First-principles data

We ran PBE on AsCoLiO₄ (Pc) and found that its V/N is 13.3 Å³/atom.